Nb2CoAu (P4/mmm, #123) by DFT-r2SCAN -> real part ε1 of the complex permittivity for 633 nm light -3.9, ε2 at 633 nm 26
Ca2Pd6Ge (R-3m, #166) by DFT-r2SCAN -> real part ε1 of the complex permittivity for 633 nm light -1.7, ε2 at 633 nm 20
Sn3SeS2 (C2/c) by r2SCAN+rVV10 -> real part ε1 of the complex permittivity for 633 nm light 19, ε2 at 633 nm 31
Ti3NbAl2 (P-3m1, #164) by DFT-r2SCAN -> real part ε1 of the complex permittivity for 633 nm light 3.2, ε2 at 633 nm 25
NdHg (Pm-3m) by DFT-r2SCAN -> real part ε1 of the complex permittivity for 633 nm light -2.8, ε2 at 633 nm 17
La6RhSe5 (C2/m, #12) by r2SCAN+rVV10 -> real part ε1 of the complex permittivity for 633 nm light 1.4, ε2 at 633 nm 4.6
TaNbP2 (Imm2) by DFT-r2SCAN -> real part ε1 of the complex permittivity for 633 nm light 13, ε2 at 633 nm 20
Ti4CuSi4 (C2/m, #12) by DFT-r2SCAN -> real part ε1 of the complex permittivity for 633 nm light 1.6, ε2 at 633 nm 20
LaMnFeC2 (I-4m2, #119) by DFT-r2SCAN -> real part ε1 of the complex permittivity for 633 nm light -1.6, ε2 at 633 nm 18
HfTi2Ni2 (P4/mbm, #127) by DFT-r2SCAN -> real part ε1 of the complex permittivity for 633 nm light -3.4, ε2 at 633 nm 20
La2Pd6Ge (R-3m) by DFT-r2SCAN -> real part ε1 of the complex permittivity for 633 nm light 5.0, ε2 at 633 nm 17
Pd8AsS2 (C2/m) by DFT-r2SCAN -> real part ε1 of the complex permittivity for 633 nm light 0.19, ε2 at 633 nm 15
Rb4Ag3Cl10 (I4/mmm, #139) by r2SCAN+rVV10 -> real part ε1 of the complex permittivity for 633 nm light -0.17, ε2 at 633 nm 0.98
La4RuPd3 (Pmm2, #25) by DFT-r2SCAN -> real part ε1 of the complex permittivity for 633 nm light 0.85, ε2 at 633 nm 20
SrCa3Pd (Amm2, #38) by DFT-r2SCAN -> real part ε1 of the complex permittivity for 633 nm light -8.5, ε2 at 633 nm 5.2
Nb6PtCu (Pm-3, #200) by DFT-r2SCAN -> real part ε1 of the complex permittivity for 633 nm light -7.5, ε2 at 633 nm 30